Calculated properties

Within HISS, an O vacancy near the interface of amorphous Al2O3 on amorphous SiO2 (5.4 Å into the amorphous Al2O3 from interface 2, at a site bonded to 2 Al, Fermi level at the VBM of amorphous Al2O3, against O2 molecules) (remark: one site in one model; not checked against measurements) is found to have a formation energy (q = +1) of 1.86 eV and a formation energy (q = 0) of 6.13 eV. Within optB88-vdW//rev-vdW-DF2, the Ti(HBr)N adsorbate on the N/Ti-terminated TiN(100) facet (remark: the same calculation in rev-vdW-DF2 missed its lab check; some starts fell apart, so it may be short-lived) is found to have a reaction energy to form it from solid titanium and gaseous HBr, NH3 and H2 of 0.27 eV. substitutional Y on an Al site near the amorphous Al2O3/amorphous In3GaZn2O8 interface (0.5 Å into the amorphous In3GaZn2O8 from interface 1, at a site bonded to 5 O, Fermi level at the VBM of amorphous In3GaZn2O8, against hcp Y and fcc Al) was studied in r²SCAN (remark: one site in one model; not checked against measurements), where its formation energy (q = 0) equals -0.59 eV. interstitial O in amorphous InGaZnO4 of low density (4.75 g/cm³) (at a site where it rests at charge 0 as a peroxide ion, with O bonded to Ga at 1.91 Å, In at 2.21 Å, and O bonded to Zn at 2.06 Å, In at 2.22 Å, Fermi level at the conduction band minimum, against ½O2) was studied in DD-PBE0 (remark: a learned potential made the glass; not checked against measurements, and a related check on crystals missed; a single hole may be bound too weakly; one site in one model; a lower form of another sort isn't counted), where its defect formation energy, q = -1 equals -0.63 eV. Within optB88-vdW//rev-vdW-DF2, SiH2CH3* on tetragonal MoSi2(110) (Mo/Si termination) (remark: the same calculation in rev-vdW-DF2 missed its lab check) is found to have a reaction energy to form it from the gases CH4, SiH4 and H2 of -0.78 eV. Within RPBE//rev-vdW-DF2, the BHN(C(CH3)(NCH(CH3)2))(CH(CH3)2) adsorbate on the (111) face of copper (remark: the same calculation in rev-vdW-DF2 missed its lab check) is found to have a formation energy relative to BH3(g), NH3(g), CH4(g) and H2(g) of 8.23 eV. Co(cyclo[CCHCHCHCH]) adsorbed on Co/Si-terminated CoSi(100) precovered with 15.4 Si per nm² (1.17 nm² of surface per periodic cell) was studied in RPBE//rev-vdW-DF2 (remark: the same calculation in rev-vdW-DF2 missed its lab check on clean surfaces; the surface itself rearranges), where its formation energy relative to Co(s), CH4(g) and H2(g) equals 5.74 eV and its E_ads − E_ads(clean surface), positive if weaker equals -0.85 eV. SiHCH2CHCH2 on the Si-terminated (111) surface of NiSi2 was studied in rev-vdW-DF2 (remark: this method missed its lab check), where its reaction energy to form it from the gases CH4, SiH4 and H2 equals 1.69 eV. NH2 adsorbed on Mo(110) precovered with 1.7 C6H6 per nm² (1.75 nm² cell) was studied in optB88-vdW//rev-vdW-DF2 (remark: the same calculation in rev-vdW-DF2 missed its lab check on clean surfaces), where its ΔEf [NH3(g)/H2(g) reference] equals -1.18 eV. Within optB88-vdW//rev-vdW-DF2, Al(CH3CH(CH2)CH3)Cp adsorbed on Al/Sc-terminated Al3Sc(111) (remark: the same calculation in rev-vdW-DF2 missed its lab check) is found to have a formation energy relative to Al(s), CH4(g) and H2(g) of 6.89 eV. Within HSE, N on O's site in amorphous In2O3 (at an O site originally bonded to In at 2.12 Å, In at 2.12 Å, In at 2.18 Å, In at 2.25 Å, Fermi level at the conduction band minimum, against ½N2 and ½O2) (remark: a learned potential made the glass; not checked against measurements, and a related check on crystals missed; one site in one model) is found to have a defect formation energy, q = +1 of 5.35 eV and a defect formation energy, q = -1 of 4.07 eV. Within r2SCAN+rVV10//rev-vdW-DF2, SiH on the Si-terminated IrSi(011) surface (axes b < a < c) (remark: the same calculation in rev-vdW-DF2 missed its lab check) is found to have a ΔEf [SiH4(g)/H2(g) reference] of -1.04 eV. Within RPBE//rev-vdW-DF2, CH3NCNCH2 on the Si-terminated (111) surface of CoSi2 (remark: the same calculation in rev-vdW-DF2 missed its lab check) is found to have a reaction energy to form it from the gases CH4, NH3 and H2 of 5.58 eV. Within RPBE//rev-vdW-DF2, Al(acac)I adsorbed on Al/Ni-terminated NiAl(110) (acac: acetylacetonate) (remark: the same calculation in rev-vdW-DF2 missed its lab check; some starts fell apart, so it may be short-lived) is found to have a formation energy with Al(s), CH4(g), H2O(g), HI(g) and H2(g) as reference species of 3.24 eV. Within HSE06 (relaxed in HSE06), N on O's site in amorphous In-Ga oxide (In:Ga = 1:5) (at an O site originally bonded to Ga at 1.83 Å, Ga at 1.95 Å, Ga at 1.95 Å, Fermi level at the conduction band minimum, against ½N2 and ½O2) (remark: a learned potential made the glass; not checked against measurements, and a related check on crystals missed; one site in one model) is found to have a defect formation energy, q = +1 of 5.62 eV, a defect formation energy, q = 0 of 4.56 eV and a defect formation energy, q = -1 of 4.03 eV. interstitial oxygen in amorphous indium zinc oxide (In:Zn = 2:1) (at a site where it rests at charge 0 as a peroxide ion, with O bonded to In at 2.18 Å, In at 2.28 Å, In at 2.38 Å, In at 2.59 Å, and O bonded to In at 2.23 Å, In at 2.33 Å, In at 2.49 Å, Fermi level at the conduction band minimum, against ½O2) was studied in HISS (remark: a learned potential made the glass; not checked against measurements, and a related check on crystals missed; a single hole may be bound too weakly; one site in one model; a lower form of another sort isn't counted), where its defect formation energy, q = -1 equals 0.38 eV.